Calculated properties

[r²SCAN+rVV10] H3Ni2O4 [Cm, No. 8]: E_f = -1.09 eV atom⁻¹
[r²SCAN+U] O12Sn3Sr4V [P21/c, No. 14]: computed band-gap energy = 1.01 eV